First-principles data

We ran RPBE on P substituting for Al at the Σ3 (112)[1-10] symmetric tilt grain boundary in CsCl-type RuAl (one solute atom per 0.87 nm²) (remark: not checked against measurements) and found that its segregation energy from a substitutional site in bulk RuAl (negative if bound) (most stable site) is 0.01 eV.